Simulation summary

Bi1 Si1 Te3 (space group P-31m) / r2SCAN+SOC (remark: The undoped crystal's own electrons and holes change the coefficient by 10 μV/K or more up to 10¹⁹ per cm³ at 600 K and up to 10¹⁹ at 900 K, and the second set's often at heavier doping and lower temperature too. Those values, of which some even have their sign reversed, hang on the gap, and on giving electrons and holes the same relaxation time. r2SCAN usually makes a gap too narrow. HSE06 gives these bands a gap of 0.34 eV) / undoped Seebeck coefficient at 300 K: -232 μV K⁻¹ / undoped Seebeck coefficient at 600 K: -124 μV K⁻¹ / undoped Seebeck coefficient at 900 K: -62 μV K⁻¹
Mg2ZnN2 (space group I4/mmm) / HSE06+SOC / intrinsic a-axis thermopower at 900 K: -165 μV K⁻¹ / undoped c-axis Seebeck coefficient at 900 K: -424 μV K⁻¹
AgCuHgGeSe4 (space group I-4) / r2SCAN+SOC (remark: The undoped crystal's own electrons and holes change the coefficient by 10 μV/K or more up to 10¹⁹ per cm³ at 300 K, up to 10²⁰ at 600 K and up to 10²⁰ at 900 K, and the second set's often at heavier doping and lower temperature too. Those values, of which some even have their sign reversed, hang on the gap, and on giving electrons and holes the same relaxation time. r2SCAN can close a real gap) / intrinsic a-axis thermopower at 300 K: -65 μV K⁻¹ / intrinsic a-axis thermopower at 600 K: -60 μV K⁻¹ / intrinsic a-axis thermopower at 900 K: -79 μV K⁻¹ / undoped c-axis Seebeck coefficient at 300 K: -63 μV K⁻¹ / undoped c-axis Seebeck coefficient at 600 K: -51 μV K⁻¹ / undoped c-axis Seebeck coefficient at 900 K: -55 μV K⁻¹
löllingite (FeAs2) / r2SCAN+SOC (remark: The undoped crystal's own electrons and holes change the coefficient by 10 μV/K or more up to 10¹⁹ per cm³ at 600 K and up to 10²⁰ at 900 K, and the second set's often at heavier doping and lower temperature too. Those values, of which some even have their sign reversed, hang on the gap, and on giving electrons and holes the same relaxation time. r2SCAN usually makes a gap too narrow. HSE06 gives these bands a gap of 1.29 eV) / undoped Seebeck coefficient at 300 K: -165 μV K⁻¹ / undoped Seebeck coefficient at 600 K: -113 μV K⁻¹ / undoped Seebeck coefficient at 900 K: -105 μV K⁻¹
Cu2 Hg1 Se4 Si1 (space group I-42m) / r2SCAN+SOC (remark: The undoped crystal's own electrons and holes change the coefficient by 10 μV/K or more up to 10¹⁸ per cm³ at 300 K, up to 10¹⁹ at 600 K and up to 10²⁰ at 900 K, and the second set's often at heavier doping and lower temperature too. Those values, of which some even have their sign reversed, hang on the gap, and on giving electrons and holes the same relaxation time. r2SCAN usually makes a gap too narrow. HSE06 gives these bands a gap of 0.88 eV) / undoped Seebeck coefficient at 300 K: -263 μV K⁻¹ / undoped Seebeck coefficient at 600 K: -129 μV K⁻¹ / undoped Seebeck coefficient at 900 K: -108 μV K⁻¹
Cl4 Nb1 (space group C2/m) / r2SCAN+SOC (remark: The undoped crystal's own electrons and holes change the coefficient by 10 μV/K or more up to 10¹⁹ per cm³ at 900 K, and the second set's often at heavier doping and lower temperature too. Those values, of which some even have their sign reversed, hang on the gap, and on giving electrons and holes the same relaxation time. r2SCAN usually makes a gap too narrow. HSE06 gives these bands a gap of 2.02 eV; The holes are so heavy that they may hop rather than move in bands, which the calculation assumes) / undoped Seebeck coefficient at 900 K: -710 μV K⁻¹
BaSb3 (space group C2/m) / HSE06+SOC / thermoelectric power of the undoped crystal along its lowest-resistivity direction at 300 K: 9 μV K⁻¹ / thermoelectric power of the undoped crystal along its lowest-resistivity direction at 600 K: 14 μV K⁻¹ / thermoelectric power of the undoped crystal along its lowest-resistivity direction at 900 K: 12 μV K⁻¹ / zero-doping Seebeck coefficient at 300 K in the second most conductive principal direction: 2 μV K⁻¹ / zero-doping Seebeck coefficient at 600 K in the second most conductive principal direction: -6 μV K⁻¹ / zero-doping Seebeck coefficient at 900 K in the second most conductive principal direction: -19 μV K⁻¹
Bi1 Ca2 Ir1 O8 (space group Cmmm) / HSE06+SOC (remark: The electrons are so heavy that they may hop rather than move in bands, which the calculation assumes) / undoped Seebeck coefficient at 600 K: 734 μV K⁻¹ / undoped Seebeck coefficient at 900 K: 571 μV K⁻¹